transition-state theory on optB88-vdW//r2SCAN+rVV10 run on bare Si(100), with buckled dimers (p(2×2)), reaction PH2(tBu) → PH2* + tBu* (PH2(tBu) = (tert-butyl)phosphine), 1.18 nm² cell, gas at 10 Pa (remark: r2SCAN+rVV10 missed its lab check on sticking probabilities; a higher saddle may lie on the way; a lower path may exist; with estimated vibrations) finished: log10 k_fwd (k_fwd in s⁻¹, adsorbed reactant) at 250 °C = -0.7
HSE06 on r2SCAN geometries run on amorphous In-Ga-Zn oxide (In:Ga:Zn = 2:2:1), O atom (neighbours Ga at 1.93 Å (which has 6 O), In at 2.14 Å (6 O), In at 2.17 Å (5 O), In at 2.27 Å (6 O); 2.45 Å from the defect) at interstitial H (charge -1; as H on metal; nearest metals Zn at 1.9 Å, In at 1.9 Å, In at 2.1 Å, In at 3.2 Å and In at 3.3 Å) (remark: such values missed their lab check; a learned potential made the glass; usually not the lowest form at this charge) finished: oxygen-17 quadrupolar coupling C_Q = 1.47 MHz, EFG tensor asymmetry = 0.45
ωB97M-V//PBE0-D3(BJ) run on gaseous MnCp(vtms)(CO)2, vtms: vinyltrimethylsilane finished: ground-state spin multiplicity = 1
r2SCAN+rVV10 run on Sn(iPr)(NMe2)3 adsorbed on α-cristobalite SiO2(101) with 4.9 single silanols per nm², coverage 0.61 per nm², reacted: SnC9H27N3 (with H2 from the surface, on O) (remark: this method missed its lab check; other products may be lower) finished: reactive adsorption energy relative to the gas-phase molecule (negative = exothermic) = -2.02 eV